{"formula": "AlTa2W5", "sg": "Pm", "xc": "r²SCAN", "mean distance from the Al site to its 8 nearest neighbours [Å]": 2.783}
{"formula": "AlTaNb2W4", "sg": "C2/m", "xc": "r²SCAN", "mean distance from the Al site to its 8 nearest neighbours [Å]": 2.794}